Computed values

formula  space group  case  functional  remark  result
PbSnTe2  P4/mmm, no. 123  uniaxial [100] strain of +1.5%  PET-MAD-S 1.6 (machine-learned potential)  -  lowest optical phonon frequency at Γ (imaginary shown as negative) -50.37 cm^-1
ZrSnS4  P2/m  at 1.5 GPa  LDA  -  lowest optical phonon frequency at Γ (imaginary shown as negative) 48.52 cm^-1
InAlN2  P3m1  -  SevenNet-0 (machine-learned potential)  -  lowest optical phonon frequency at Γ (imaginary shown as negative) 151.3 cm^-1
GaN  -  -  optB88-vdW  -  lowest optical phonon frequency at Γ (imaginary shown as negative) 131.5 cm^-1
alpha-OSn  P4/nmm, no. 129  ε_biax = -2.25% in the (001) plane  PBE+D3  -  lowest optical phonon frequency at Γ (imaginary shown as negative) 106.8 cm^-1
ferroselite (FeSe2)  -  ε_biax = +1% in the (010) plane  WC  -  lowest optical phonon frequency at Γ (imaginary shown as negative) 142.9 cm^-1
Ag2AuSb  P3m1, no. 156  -  PET-OMat-S (machine-learned potential)  -  lowest optical phonon frequency at Γ (imaginary shown as negative) 28.23 cm^-1
HfO6PbSr2  Fm-3m, no. 225  -  MACE-MPA-0+D3(BJ) (machine-learned potential)  -  lowest optical phonon frequency at Γ (imaginary shown as negative) -192.4 cm^-1
CdPbSeTe  P3m1  -  GGA-PBE  -  lowest optical phonon frequency at Γ (imaginary shown as negative) 22.31 cm^-1
GeSi  I-4m2, no. 119  uniaxial ε_[110] = +3%, ε⊥ = 0  Tersoff (force field)  -  lowest optical phonon frequency at Γ (imaginary shown as negative) 141.7 cm^-1
AsHfI  P3m1, no. 156  ε_biax = -1% in the (0001) plane  PBE+D3(BJ)  -  lowest optical phonon frequency at Γ (imaginary shown as negative) 77.56 cm^-1; ε∞ (isotropic average) 12.68
CdCuS2  P-4m2, no. 115  -  LDA  -  lowest optical phonon frequency at Γ (imaginary shown as negative) 71.46 cm^-1
MoP  P-6m2  -  GGA-PBE  -  lowest optical phonon frequency at Γ (imaginary shown as negative) 396.0 cm^-1
Ag3Bi2Cu3  Pmm2, no. 25  -  PET-OMat-S (machine-learned potential)  -  lowest optical phonon frequency at Γ (imaginary shown as negative) 44.15 cm^-1
AsCaHgI  Pmm2, no. 25  -  GGA-PBEsol  -  lowest optical phonon frequency at Γ (imaginary shown as negative) 23.55 cm^-1
NbMnC  Pnc2  -  SevenNet-0 (machine-learned potential)  -  lowest optical phonon frequency at Γ (imaginary shown as negative) -45.75 cm^-1
CSi3  P-4m2, no. 115  ε_biax = +1.2% in the (001) plane  GFN1-xTB (tight binding)  -  lowest optical phonon frequency at Γ (imaginary shown as negative) 181.2 cm^-1
L12 FePt3  Pm-3m  -  SevenNet-0 (machine-learned potential)  not the ground state  lowest optical phonon frequency at Γ (imaginary shown as negative) 72.10 cm^-1
HfN  P6_3/mmc, no. 194  -  GGA-PBE  -  lowest optical phonon frequency at Γ (imaginary shown as negative) 124.1 cm^-1
Ag2Se  Fm-3m, no. 225  ε_biax = -1.2% in the (001) plane  PET-OMAD-S (machine-learned potential)  -  lowest optical phonon frequency at Γ (imaginary shown as negative) 69.36 cm^-1
Mg2Sb2Sr  P-3m1, no. 164  -  GGA-PBE  -  lowest optical phonon frequency at Γ (imaginary shown as negative) 71.63 cm^-1; ε∞ (isotropic average) 10.16
CdMg2O6Zn3  P3m1, no. 156  -  MACE-MPA-0 (machine-learned potential)  -  lowest optical phonon frequency at Γ (imaginary shown as negative) 40.54 cm^-1
Cl6NbZr  Fm-3m, no. 225  -  SevenNet-0 (machine-learned potential)  -  lowest optical phonon frequency at Γ (imaginary shown as negative) -83.75 cm^-1
Si7Sn  P-43m, no. 215  ε_biax = -1% in the (001) plane  AM05  -  lowest optical phonon frequency at Γ (imaginary shown as negative) 88.78 cm^-1